Computed values

Mg2Pt3In2 (space group R-3m)
functional: r2SCAN
absorption of a small sphere in water (400 to 700 nm): 22 μm²/μm³
absorption of a small sphere in water (700 to 1350 nm): 3.5 μm²/μm³

Rb3MnSc3Te8 (space group R-3m)
functional: r²SCAN+rVV10
site moments (Mn): 3.95 μB

KTl2RuCl6 (space group Pmmn), 99Ru Mössbauer spectroscopy
functional: r²SCAN+rVV10
isomer shift against Ru metal (Ru): -0.64 mm/s
quadrupole coupling (Ru): -1.42 mm/s
field gradient Vzz (Ru): -18.4 ×10²¹ V/m²
field gradient's asymmetry (Ru): 0.14

K2Pb2Se2S (space group C2/m)
functional: r2SCAN
r2SCAN gap without the coupling: 0.95 eV

ErMnO3 (space group P6_3cm)
functional: r²SCAN+U
net moment without 4f moments: 1.33 μB per formula unit
magnetisation without 4f moments: 0.26 T

AgAsS2O8 (space group R-3)
functional: r²SCAN + SOC
valence spin splitting: 0.00 meV
valence spin splitting coefficient α: 0.00 eV Å
conduction spin splitting: 0.00 meV
conduction spin splitting coefficient α: 0.00 eV Å

V6CrSi (space group Pm-3)
functional: r2SCAN
colour CIELAB (L*): 83
colour CIELAB (a*): -2
colour CIELAB (b*): 4
colour CIELAB (C*): 5

Ti4RuZn3 (space group P4/mmm)
functional: r2SCAN
electrons per atom (filled shells, Ti 3d): 3.1
band centre from the Fermi level (filled shells, Ti 3d): -1.71 eV
electrons per atom (filled shells, Ru 4d): 7.4
band centre from the Fermi level (filled shells, Ru 4d): -3.06 eV
electrons per atom (filled shells, Zn 3d): 9.9
band centre from the Fermi level (filled shells, Zn 3d): -7.33 eV

Fr2TlGdF6 (space group Fm-3m)
functional: r2SCAN
nearest neighbours (Gd–F): 2.21 Å
nearest neighbours (Tl–F): 2.68 Å
nearest neighbours (Fr–F): 3.46 Å

Ba3(BO3)2 (space group R-3c)
functional: r2SCAN
quadrupole coupling size (B): 2.60 MHz
highest NQR line (B): 1.30 MHz
field gradient Vzz (O): -5.54 ×10²¹ V/m²
field gradient's asymmetry (O): 0.79
quadrupole coupling size (O): 3.43 MHz
highest NQR line (O): 0.940 MHz

K4As3 (space group Cmcm)
functional: HSE06
sizes of the largest moments within atomic spheres (As): 0.14 μB

Tl2BiScTe4 (space group P2/m)
functional: r²SCAN+rVV10 shifted to the HSE06 gap
refractive index at 589 nm (at 8° from c): 4.90
refractive index at 589 nm (nearly perpendicular to the bc plane): 5.25
refractive index at 589 nm (along b): 5.38

SnS (space group P2_12_12_1)
functional: r²SCAN+rVV10 shifted to the HSE06 gap
calculated onset above band gap: 0.17 eV
onset of direct absorption at 10 per μm: 2.17 eV
direct absorption at 589 nm: 7.5 per μm
efficiency of an ideal solar cell 0.5 μm thick by direct absorption: 21.9 %

SrAl2GeO6 (space group C2/c)
functional: r2SCAN
mean Bader basin volume (Sr): 17.6 Å³
mean Bader basin volume (Al): 3.6 Å³
mean Bader basin volume (Ge): 7.8 Å³
mean Bader basin volume (O): 17.7 Å³

HfNb2Pd5Pt4 (space group I4/mmm)
functional: r2SCAN
permittivity at 633 nm (ε1): 14
permittivity at 633 nm (ε2): 23

Tl3LaNd2Te6 (space group C2/m)
functional: r²SCAN+rVV10
electron density of states mass: 2.0 m_e
effective density of conduction states at 300 K: 7.1e+19 per cm³
distance to the next conduction band: 0.18 eV
hole mass: 0.25 m_e
hole density of states mass: 0.24 m_e
effective density of valence states at 300 K: 3e+18 per cm³